AuGaSTe [Cc] by HSE06 => Au-site bond length averaged over the 4 nearest neighbours 2.932 Å
Au$_2$CdSiS$_3$Te [Cm] by HSE06 => Au-site bond length averaged over the 4 nearest neighbours 2.717 Å
Au$_2$CdGeS$_3$Se [Cm] by HSE06 => Au-site bond length averaged over the 4 nearest neighbours 2.697 Å